Formula  Symmetry  System  Functional  Result  lab value
MoSn15Ge16Si31Br  P1  -  r²SCAN  formation enthalpy 0.16 eV per atom  -
La6S22Sn6V5  P-1, #2  -  r²SCAN+rVV10  largest atom-resolved magnetic moment 1.78 Bohr magnetons; volume magnetization μ_0M 0.00 T; modulus of the electron spin polarization P(E_F) 0.00 %  -
In2(CN2)3  P6322  -  HSE  computed energy gap 3.27 eV  -
CdMg3S4  Pm-3m, #221  -  r²SCAN  D_calc 3.53 g/cc; cohesive energy per atom 3.67 eV per atom  -
BSCl  Pnma  -  optB86b-vdW  computed energy gap 2.81 eV  -
Cd3CuInS5  C2, #5  neutral missing Cu atom  r²SCAN  vacancy-induced Δμ_tot 0.00 Bohr magnetons  -
Pt6Sn5  C2/c, #15  -  GGA-PBEsol  K_0 154 GPa  -
B2CaGeO6  R-3, #148  -  HSE  magnetization M 0.00 Bohr magnetons per atom  -
Fe2GeScSiZr  Pmma, #51  -  r²SCAN  magnetization M 0.82 Bohr magnetons per atom  -
FGdHf7O15  P1, #1  -  HSE  computed energy gap 5.79 eV  -
Ga16Ir15  Cmmm, #65  -  r²SCAN  formation enthalpy -0.45 eV per atom  -
Ba2O8ReV  I-4, #82  -  r²SCAN  formation enthalpy -2.67 eV per atom  -
LiNd5S8  I-4  -  r²SCAN  atomic volume 22.4 Å^3/atom  -
tetragonal SiS2  I-42d  -  r²SCAN+rVV10  magnetization M 0.00 Bohr magnetons per atom  -
(11-20) NiO6V3 surface  R3, #146  -  r²SCAN  surface energy 1.39 J m-2  -
Ag2O  Fd-3m  -  r²SCAN  formation enthalpy 0.08 eV per atom  Ag2O (Pn-3m): formation enthalpy = -31.05 kJ/mol (298.15 K)
Be4Sb2Te3  P-4m2  -  r²SCAN  D_calc 4.95 g/cc; ΔE vs. competing phases 47 meV/atom; cohesive energy per atom 3.28 eV per atom  -
Ni(NO3)2  I41/a  (121) surface  r²SCAN+U+rVV10  surface energy 0.30 J m-2  -
barium hexafluorogermanate  R-3m, #166  -  PBE0  formation enthalpy -3.25 eV per atom  -
(10-10) AlC3Hf2Ta2 surface  P63/mmc, #194  -  r²SCAN  work function 4.03 eV  -
Cr2GeO6  Cmmm  -  r²SCAN  K_0 252 GPa  -
AlGa7Sb8  F-43m, #216  -  r²SCAN+rVV10  formation enthalpy -0.21 eV per atom  -
C51O  R3, #146  -  HSEsol  magnetization M 0.00 Bohr magnetons per atom  -
Br4CsNbS  C2, #5  -  DD-RSH-CAM with spin-orbit coupling  computed energy gap 3.67 eV  -